Calculations on the (10-10) surface of delta-molybdenum mononitride (No. 186) (slab: large) with RPBE yield a RPBE adsorption energy of H of -0.52 eV.